Simulation summary

Calculations on a Li-for-Al substitution (Li_Al) in wurtzite AlN (net spin moment: 2 μB for charge 0, 1 μB for charge -1) with DFT-HSE06 (remark: the carrier changes its orbital on the way; such barriers missed their lab check, and real ones can be far lower) yield a hole capture barrier from Marcus theory (initial charge state -1) of 0.06 eV.
With DFT-r2SCAN, we obtain for an In atom (bonded to 5 O; 3.47 Å from the defect) at interstitial H (charge -1; as H on metal; nearest metals In at 1.8 Å, Ga at 1.9 Å, Ga at 2.7 Å, Ga at 3.2 Å and In at 3.2 Å) in amorphous phase of In-Ga-Zn-O with 2:1:1 cation stoichiometry (remark: not checked against measurements; a learned potential made the glass; the structure isn't a minimum in HSE06; usually not the lowest form at this charge; includes a lasting rearrangement of the glass; without the cell's charged background, about 0.2 eV higher per unit of positive charge; with the core hole its sign may differ) an initial-state In 1s binding energy relative to the average for indium in the defect-free film of 0.35 eV and a ΔEB(In 1s, initial state) with respect to the same site in the defect-free cell of -0.05 eV.
With r2SCAN+rVV10, we obtain for initially bare rutile SnO2(110), after replacing 3.1 O per nm² by 2 F each (1.29 nm² cell) (remark: sensitive to the slab's thickness) a mean QTAIM (Bader) atomic charge in the starting surface, surface Sn subsequently bonded to 1 added F of 2.55 e, a q_Sn from Bader analysis, averaged over surface Sn with 1 bonded added F, after modification of 2.64 e, an avg. Sn-O back bond length, surface before modification, intact bonds, surface Sn with 1 added F of 2.070 Å and a post-modification average Sn–O back-bond distance (unbroken bonds) at surface Sn sites with 1 added F of 2.069 Å.
With DFT-r2SCAN, we obtain for chlorine trapped by the nitrogen vacancy in Mo1 N1 in #62 (remark: not checked against measurements; the small cell strains the interstitial, raising its energy) a log₁₀ cv for 50% Cl trapping at 100 °C (cv in vacancies per host atom) of -56.8, a log₁₀ cv for 50% Cl trapping at 400 °C (cv in vacancies per host atom) of -31.5 and a log₁₀ cv for 50% Cl trapping at 800 °C (cv in vacancies per host atom) of -19.7.
With DFT-HSE06, we obtain for a N-vacancy complex (V_Ge–N_Ge) in diamond-cubic Ge (lowest formation energy configuration for each q) a ΔEf (q = 0) at a hydrostatic volume change ΔV/V0 = -1.5% of -245 meV, a ΔEf (q = 0) at a hydrostatic volume change ΔV/V0 = +1.5% of 217 meV, a change in defect formation energy at -2% biaxial strain in the (001) plane, most favorable orientation, charge state 0 of -638 meV, a change in defect formation energy at +2% biaxial strain in the (001) plane, most favorable orientation, charge state 0 of 256 meV, a formation enthalpy change of the defect in charge state 0 with uniaxial loading along [110] to -1% strain, preferred orientation of -267 meV and a formation enthalpy change of the defect in charge state 0 with uniaxial loading along [110] to +1% strain, preferred orientation of 0 meV.
Calculations on the reaction GaCl3(g) → GaCl2* + Cl* (dissociative adsorption; GaCl2 goes to the Sb atom and Cl to the In atom) at two bonded surface atoms (bare In and bare Sb) on clean InSb(110) (1.80 nm² cell) with ωB97M-V//r2SCAN+rVV10 (remark: r2SCAN+rVV10 missed its lab check on barriers) yield a forward reaction barrier from the adsorbed state of 0.81 eV, a ΔE‡ measured from the infinitely separated reactants of -1.26 eV and a reverse barrier of 0.43 eV.
Calculations on a near-interfacial O_i defect in the SiO₂-on-4H-SiC(112̄0) structure (0.4 Å from interface 2 on the a-SiO₂ side, q = 0: 1 C + 2 Si neighbours, q = -2: 2 Si neighbours) with TASK (remark: one site in one model; shallow levels aren't counted; its rebonding leaves an atom further out short of a bond; its depth differs with its charge) yield a stable charge state q at EF = EV (4H-SiC) of 0.00 e and a thermodynamically stable charge state with the Fermi level at the 4H-SiC CBM of -2 e.
Calculations on vacancy-assisted Ag migration in N3 Nb4 in #139 (Nb sublattice, paired with V_Nb, rich limits at the elemental references or the onset of spontaneous vacancy formation, other compounds not considered) with DFT-r2SCAN (remark: this method missed its lab check; diffusion in real samples may be far faster) yield an activation energy of diffusion with equilibrium vacancies, Nb-rich of 4.96 eV and an activation energy of diffusion with equilibrium vacancies, N-rich of 3.33 eV.
With r2SCAN with semicore states, we obtain for an O atom (bonded to 3 In and 1 Zn at 1.97 to 2.21 Å) in amorphous phase of In-Ga-Zn-O with 5:1:6 cation stoichiometry (no defects, quench #7) (remark: such values missed their lab check; a learned potential made the glass; the sign means little, as η is near 1) a NQCC C_Q for ¹⁷O of -1.67 MHz.
Calculations on an N atom (bonded to 1 Al at 1.82 Å and 2 Ga at 1.85 to 1.87 Å; 3.6 Å from the defect's centre; 0.9 Å into the Al0.25Ga0.75N from the interface at the N face (000-1) of Al0.25Ga0.75N) at an N vacancy (charge +1; 2.3 Å into the amorphous Si3N4 from the interface at the N face (000-1) of Al0.25Ga0.75N) in a stack of Si3N4 on the polar faces of Al0.25Ga0.75N with HSE06 ΔSCF (remark: atoms' shifts narrowly missed their lab check; one small model of the interface; includes a wider rearrangement of the stack; a bond of the stack has broken; a lower structure may be missing) yield a N 1s core-level shift relative to the mean binding energy inside defect-free Al₀.₂₅Ga₀.₇₅N of -1.36 eV.
With transition-state theory with Eckart tunneling on ωB97M-V//ωB97X-D3(BJ), we obtain for the gas-phase reaction CoCp2 + Si(NH2)4 → Co(NH2)Cp + Si(NH2)3(cyclo[CHCHCHCHCH]) (second reactant: a molecular model of an amino group; surface modeled: silicon nitride) (remark: not checked against measurements; another of the model's groups binds in the highest saddle, which may lie too low; needs a change of spin, so may be far slower; a path in another spin may be far faster) a log10 of the high-pressure-limit rate constant (cm³ molecule⁻¹ s⁻¹) at 100 °C on the quartet surface of -31.8, a log10 of the high-pressure-limit rate constant (cm³ molecule⁻¹ s⁻¹) at 200 °C on the quartet surface of -28.3, a log10 of the high-pressure-limit rate constant (cm³ molecule⁻¹ s⁻¹) at 300 °C on the quartet surface of -26.0 and a log10 of the high-pressure-limit rate constant (cm³ molecule⁻¹ s⁻¹) at 400 °C on the quartet surface of -24.4.
Calculations on one Kr atom in glassy Zr₂Al₂O₇ (at one cell's bottleneck, in a ring of 2 Al, 3 Zr and 5 O atoms, centred 1.44 Å from the nearest atom of the undisturbed glass, closest contact Kr to O 2.47 Å) with r2SCAN+rVV10 (remark: not checked against measurements; a learned potential made the glass; bonds of the glass change; a lower path may be missing) yield a permeation energy barrier ΔE_perm (top of the easiest pathway through the glass, with the free gas as zero) of 7.22 eV, a percolation barrier for diffusion through the glass, measured from the deepest site of 4.43 eV and a change in the permeation barrier due to zero-point motion of 0.03 eV.
Calculations on the band of the antisymmetric Si-C stretch of CH3 bonded to Si (mixed with the rock of CH3 bonded to Si; motion of the slab's own bonds; one mode per cell) at the reacting site before the step O-H* + HfCl4 → O-HfCl3* + HCl on trimethylsilylated α-cristobalite SiO₂(101) (2.4 OSiMe3/nm², 2.4 OH/nm²) (1.6 nm² supercell) with r2SCAN+rVV10 (remark: not checked against measurements; one of several forms of this termination; less sure, as it couples to atoms that were held) yield an IR band intensity per simulation cell (electric field along the surface normal) of 3.1 km/mol.
Calculations on Mn on Ga's site next to P on N's site in wurtzite GaN in P63mc (charge +1, Cs but nearly C3v symmetry, local vibrational mode: the 2nd highest of 3, in a phonon gap) with PBEsol at r2SCAN's lattice (remark: its lab check passed, but had no case like this) yield a harmonic vibrational wavenumber of 413 cm^-1.
Calculations on an isolated Ni adatom on strained Cu(110) (in-plane εxx = εyy = −1.5%) with r2SCAN+rVV10 (remark: this method missed its lab check on metal adatoms) yield a ΔE_ads from the free atom (negative = exothermic) of -3.771 eV.
Calculations on a C atom (in C2H6N; bonded to 3 H and N; one of 4 alike) of the adsorbed product of the step Hf(NMe2)3* → Hf(NMe2)2* + NMe2* (earlier: Hf(NMe2)4 dissociates at its bond to NMe2) on clean (1̄11) face of HfO₂ in the monoclinic phase (0.76 nm⁻² coverage) with HSE06 ΔSCF on r2SCAN+rVV10 geometries (remark: not checked against measurements; the product may have lower forms) yield a core-level shift of C 1s, referenced to C bonded to 3 H and N in isolated Hf(NMe2)4, mean of 8 such atoms of -0.77 eV.
Calculations on an O atom (bonded to 4 Zn; 3.61 Å from the defect) at an O vacancy holding one H (charge +1; as H on metal; the missing O was bonded to 1 In, 1 Ga and 2 Zn; nearest metals Ga at 1.8 Å, Zn at 2.2 Å, In at 2.5 Å, Zn at 2.9 Å and Ga at 3.2 Å) in amorphous phase of In-Ga-Zn-O with 1:1:2 cation stoichiometry with DFT-r2SCAN (remark: not checked against measurements; a learned potential made the glass; without the cell's charged background, about 0.2 eV higher per unit of positive charge; with the core hole its sign may differ) yield an initial-state O 1s binding energy relative to the average for oxygen in the defect-free film of 0.35 eV and a ΔEB(O 1s, initial state) with respect to the same site in the defect-free cell of 0.06 eV.
Calculations on polar orthorhombic (Pca21) HfO2 with N on 1.56% of the anion sites and F on 1.56% of the anion sites (stress-free, Hf32O62NF cell) with r2SCAN+rVV10 yield a mean polar off-site displacement of the anion sublattice from fluorite of 0.283 Å.
With DFT-r2SCAN, we obtain for an O atom (bonded to 3 Ga; 3.13 Å from the defect) at an O vacancy with one H 2.5 Å away (charge -1; as H on metal; the missing O was bonded to 3 Ga; the metals nearest to the vacant site are Ga at 1.1 Å, Ga at 1.6 Å, Ga at 2.5 Å, Ga at 3.1 Å and Ga at 3.4 Å) in amorphous Ga2O3 (remark: not checked against measurements; a learned potential made the glass; metals trap two of the electrons; without the cell's charged background, about 0.2 eV higher per unit of positive charge; with the core hole its sign may differ) an initial-state O 1s binding energy relative to the average for oxygen in the defect-free film of 0.65 eV and a ΔEB(O 1s, initial state) with respect to the same site in the defect-free cell of -0.09 eV.
Calculations on a •As≡Ga3 dangling bond with an added Cl, near the interface of HfO₂ on GaAs(110) (1.1 Å deep in GaAs from interface 2, the bottom (110) face of GaAs in contact with HfO₂) with DFT-HSE06 (remark: one site in one model; the site was built around H, so may be tight; a lower structure may be missing; the passivant also bonds to other atoms; a nearby site is lower; a lower state of another sort isn't counted; not checked against measurements) yield a Cl binding energy at fixed charge state q = 0 (free-atom reference, positive = bound) of 2.29 eV.
Calculations on Cd impurity in Ni2 Si1 in #62 (rich limits from the elemental reference phases or the onset of spontaneous vacancy formation, neglecting secondary compound phases) with PBEsol on r2SCAN geometries (remark: the same calculation in r2SCAN missed its lab check) yield an equilibrium activation energy Q for diffusion via Ni vacancies in the Ni-rich limit, measured from its lowest-energy site of 4.57 eV and an activation energy for Ni-vacancy-mediated diffusion at equilibrium under Si-rich conditions, referenced to the most stable site of 1.43 eV.
Calculations on NH₃* → NH₂* + H* on Ir(211) precovered with 1.6 hfac nm⁻² (1.82 nm² cell, hfac: hexafluoroacetylacetonate) with rev-vdW-DF2 yield a N-H separation at the saddle point for the dissociating bond of 1.38 Å, a magnitude of the imaginary vibrational wavenumber at the saddle point, slab kept rigid of 1138 cm^-1, a Bader charge on the adsorbate in the transition state (net) of 0.07 e and a zero-point energy correction to the forward activation energy of -0.19 eV.
With r2SCAN ΔSCF on HSE06 geometries, we obtain for an O atom (bonded to 1 Si at 1.59 Å and 1 Ga at 1.79 Å with an angle of 121°; 3.0 Å from the defect's centre; 1.3 Å into the amorphous SiO2 from the interface at the N face (000-1) of GaN) at an N dangling bond (backed by three Ga) with O in place of the N (charge 0; 1.0 Å into the GaN from the interface at the N face (000-1) of GaN) in a stack of SiO2 on the polar faces of GaN (remark: atoms' shifts narrowly missed their lab check; one small model of the interface) an O 1s BE shift (reference: mean peak position inside the amorphous SiO₂, defect absent) of -1.26 eV.
With rev-vdW-DF2, we obtain for the reaction CH2NH* → CH2* + NH* on Al/Cu-terminated η2-CuAl(001) (axes b < c < a) (remark: not checked against measurements) a ΔE of reaction with adsorbates at infinite separation of 0.12 eV.
Calculations on one niobium atom incorporated on the nickel sublattice of NiSi at 3.3 Å below the Ni/Si-terminated (010) face (lattice constants ordered b < a < c) with RPBE on rescaled rev-vdW-DF2 geometries (remark: the same calculation in rev-vdW-DF2 missed its lab check on pure metals) yield a reaction energy for substituting Nb for Ni, consuming solid Nb and forming ferromagnetic solid Ni of 1.66 eV and a solute segregation energy (zero at the corresponding site 5.0 Å deep, negative where this site is more stable) of -0.16 eV.
With DFT-r2SCAN, we obtain for H in an interstitial position paired with a Mg-for-Hf substitution (Hᵢ–Mg_Hf) in ordered Hf₀.₅Zr₀.₅O₂ in #7 (total magnetic moment 1 μB for q = 0 and 0 μB for q = -1, metastable configuration at q = -1) (remark: one charge is never the lowest (negative U); such barriers missed their lab check, and real ones can be far lower) a classical e⁻ capture barrier (CCD curve crossing, q_initial = 0) of 1.72 eV.
With DLPNO-CCSD(T)/CBS//B3LYP-D4 plus ωB97M-V/SMD solvation with no outer waters and a literature proton hydration energy, we obtain for the aqueous equilibrium [Zr(C2H3O2)(OH)(H2O)5]²⁺ + H2O ⇌ [Zr(C2H3O2)(OH)2(H2O)5]⁺ + H⁺ (ligand, in any protonation state: acetate) (remark: the same calculation in ωB97M-V/SMD missed its lab check; the method's mean absolute error on like measurements is 4.4 log units) a pKa (25 °C) of 4.5.
With DFT-r2SCAN, we obtain for W substituting for Al at the RuAl(110)/N-terminated TiN(111) coincidence interface (1 solute per 1.64 nm², 13:21 surface unit cell match, twist angle 11.3°, TiN strain 1.7% and -1.2%) (remark: not checked against measurements; an idealized interface, with no sites tried inside the TiN; the host has moments that may be an artifact) a free-surface segregation energy from a substitutional site in bulk RuAl (negative if bound), solute on the RuAl fracture surface of -0.05 eV.
With DD-r2SCAN, we obtain for a Mg-for-Ge substitution (Mg_Ge) in alpha-quartz GeO₂ (lowest formation energy configuration for each q) (remark: a doubtful state; not checked against measurements) a lowest principal elastic dipole moment at charge 0 (positive sign: defect expands the lattice) of -11.2 eV, a second-largest principal component of the elastic dipole tensor for charge state 0 (positive if the defect expands the lattice) of -3.0 eV and a maximum eigenvalue of the elastic dipole tensor Pij for q = 0 (positive = expansive) of 12.0 eV.
Calculations on an O atom (bonded to 1 Ga and 2 Zn; 2.73 Å from the defect) at interstitial H (charge -1; as H on metal; nearest metals Ga at 1.6 Å, Zn at 2.0 Å, Ga at 3.1 Å, Zn at 3.1 Å and Zn at 3.2 Å) in amorphous oxide of Ga and Zn in the atomic ratio 5:1 with DFT-r2SCAN (remark: not checked against measurements; a learned potential made the glass; usually not the lowest form at this charge; includes a lasting rearrangement of the glass; without the cell's charged background, about 0.2 eV higher per unit of positive charge; with the core hole its sign may differ) yield an initial-state O 1s binding energy relative to the average for oxygen in the defect-free film of -0.35 eV and a ΔEB(O 1s, initial state) with respect to the same site in the defect-free cell of 0.04 eV.
With ωB97M-V//r2SCAN+rVV10, we obtain for SiHCl₃/wz-ZnO(101̄0) (clean) (adsorbed without dissociation, 0.75/nm²) (remark: not checked against measurements; at best metastable, as a reacted form is lower in r2SCAN+rVV10) an electronic adsorption energy ΔE_ads, exothermic negative of -2.06 eV.
Calculations on K in an interstitial position (Kᵢ) in ordered In₀.₇₅Al₀.₂₅As in #215 (alloy with ordered site occupancies, growth conditions best suited to forming the defect, μ_K − μ_K(elemental) = -0.99 eV) with r2SCAN+rVV10 with HSE06 band edges (remark: a lower state may be missing; not checked against measurements) yield a formation energy at the VBM for charge state +1 of 1.38 eV and an E_form (EF at midgap) of 1.90 eV.